Computed values

crystal  symmetry  case  theory  remark  result
Ga3MgY4  P4/mmm  neutral Y on the Ga site (Y_Ga) (site 1 of 3), 32 atoms per supercell, pure elements as reference  DFT-LDA  doubtful: it includes the strain energy of another functional's geometry  E_f 2.03 eV
Ca2Ir4Si3Zn  P-4m2  Al incorporated on the Si sublattice (Al_Si) (4-fold site), sublattice concentration 1/9  r²SCAN-L  -  N(E) within ~0.4 eV of EF 0.330 states/eV per atom
CrRu4Ti3  P4/mmm  -  r2SCAN meta-GGA  -  calculated bandgap energy 0.00 eV
O4TiW  I41md  (110) facet, film thickness 7.1 Å  r2SCAN meta-GGA  -  surface energy γ 1.07 J/m²
BiLa3NP  P21/m  (010) facet, film thickness 8.6 Å  HSE06 hybrid DFT  -  CBM depth below vacuum 2.20 eV
AlMo4Nb8Ta3  Pm-3m  -  MS1  -  N(E) within ~0.4 eV of EF 0.894 states/eV per atom
B4InPSb4  I-4  neutral interstitial Sb (Sb_i), 30 atoms per supercell, pure elements as reference  PET-MAD-S 1.6 (machine-learned potential)  -  E_f 5.31 eV
As3Mg2PSn2  C2  N incorporated on the P sublattice (N_P), sublattice concentration 1/4  HSE06 hybrid DFT  -  calculated largest energy gap near the Fermi level 1.130 eV; calculated E_gap (HOMO-LUMO) 1.130 eV
AlGaTi  I41/amd  Mn incorporated on the Ti sublattice (Mn_Ti), sublattice concentration 1/8  DFT-LDA  -  N(E) within ~0.4 eV of EF 0.478 states/eV per atom; spin polarisation near the Fermi level 1.01 %; total spin magnetic moment of the cell 2.924 μ_B; largest atomic spin magnetic moment 2.746 μ_B
Ga5Hf2Mo  I4/mmm  neutral Ga-site vacancy (V_Ga) (next to 8 Ga and 4 Hf), 32-site supercell  DFT (PBEsol)  -  N(E) within ~0.4 eV of EF 0.488 states/eV per atom
Co2Fe8Ni5Pt  Fmm2  short dopant–dopant distance  EAM (force field)  doubtful: it relaxed to a cell whose proportions differ from the given one's by over 8%  pairwise interaction energy ΔE_int (positive = repulsive) 0.009 eV
Ba3LaO4  C2/m  -  DFT (PBEsol)  -  Debye temperature derived from elastic moduli 317.7 K
SrIrSi  P213  (001) surface, 12.9 Å film  DFT (PBEsol)  -  surface energy γ 1.09 J/m²
CuInMg2S4  I-42m  Mn incorporated on the Cu sublattice (Mn_Cu), sublattice concentration 1/4  r2SCAN meta-GGA  doubtful: the moment doesn't fit the electron count, so bands are partly filled on this k-mesh  calculated largest energy gap near the Fermi level 1.238 eV; calculated E_gap (HOMO-LUMO) 0.000 eV
TiW  Cmme  (110) facet, film thickness 7.7 Å  DFT (PBEsol)  -  N(E) within ~0.2 eV of EF 1.285 states/eV per atom
PbRb2Te2  Ibam  neutral Te-site vacancy (V_Te), 30 atoms per supercell, pure elements as reference  r²SCAN+rVV10  doubtful: it includes the strain energy of another functional's geometry  E_f 2.41 eV
BiSb3Ti4  R3  -  vdW-DF-C09  doubtful: it includes the strain energy of another functional's geometry  ΔE_mix vs. P213 TiBi and P213 TiSb 5.489 meV/atom
BiIn2Te  Cmcm  -  DFT-LDA  doubtful: it includes the strain energy of another functional's geometry  heat of formation -0.07 eV/atom
Rb3BAs2  C2/c  (110) surface, 13.0 Å film  HSE06 hybrid DFT  -  calculated bandgap energy 1.65 eV
wollastonite-type CaGeO3  -  Cu incorporated on the Ge sublattice (Cu_Ge) (site 2 of 3), sublattice concentration 1/6  MACE-MPA-0 (machine-learned potential)  -  substitution energy 5.82 eV
Ta5NbCd4  Cmmm  -  PET-MAD-S 1.6 (machine-learned potential)  -  volume 19.1 A^3/atom
BeZnTe2  Cm  (010) surface, 4.1 Å film  DFT (PBEsol)  -  CBM depth below vacuum 2.98 eV
xenotime-type AsHoO4  -  -  SevenNet-l3i5 (machine-learned potential)  -  heat of formation -2.39 eV/atom
Li5PS  P4/mmm  neutral S-site vacancy (V_S), 56-site supercell  DFT (PBEsol)  -  calculated largest energy gap near the Fermi level 1.242 eV; calculated E_gap (HOMO-LUMO) 1.242 eV
Ag2Al8Cu3  Cmmm  neutral Ag on the Cu site (Ag_Cu) (14-fold site), 26-site supercell  r2SCAN meta-GGA  -  average displacement of first-nearest-neighbor atoms away from the defect site 0.037 angstrom; maximum displacement of a host atom from its unrelaxed position 0.066 angstrom
Mg3Ni4Sc  P4/mmm  (110) facet, film thickness 6.5 Å  r²SCAN+rVV10  -  N(E) within ~0.2 eV of EF 0.551 states/eV per atom
IrLaSb  P31m  neutral Sb on the Ir site (Sb_Ir) (next to 6 La and 3 Sb), 27 atoms per supercell, pure elements as reference  r²SCAN+rVV10  doubtful: it includes the strain energy of another functional's geometry  E_f 1.21 eV
HfSSe3Sn  -  2D slab  HSE06 hybrid DFT  -  CBM depth below vacuum 5.28 eV
B11 CuTi  -  Li incorporated on the Cu sublattice (Li_Cu), 12.5% Li-doped  HSE06 hybrid DFT  -  N(E) within ~0.4 eV of EF 0.444 states/eV per atom
NbO6Sr2Ta  P4/mmm  -  r2SCAN meta-GGA  -  lattice parameter a 4.033 angstrom; lattice parameter c 8.080 angstrom
Cl2Ni3O10Se4  C2/m  Bi incorporated on the Se sublattice (Bi_Se), sublattice concentration 1/8  mBEEF  not the ground state; doubtful: it includes the strain energy of another functional's geometry  substitution energy 0.81 eV
baddeleyite-type TiO2  P21/c  Fe substituting for Ti, 1 in 16  r2SCAN meta-GGA  -  total spin magnetic moment of the cell 4 μ_B; largest atomic spin magnetic moment 3.234 μ_B